CaCo2MnO6 in Cmcm; r2SCAN meta-GGA; calculated energy gap: 1.85 eV